We ran SevenNet-l3i5 (machine-learned potential) on CsNa5H4F2 (Cmmm) (remark: doubtful: the cell and its end members may not have kept one structure) and found that its energy of mixing from Cs3H2F and Na3H2F in the I4/mmm structure is 126.4 meV/atom.